## LiZn₂AlS₄ [Pc, No. 7]
r²SCAN+rVV10 results
volume: 19.4 Å³/atom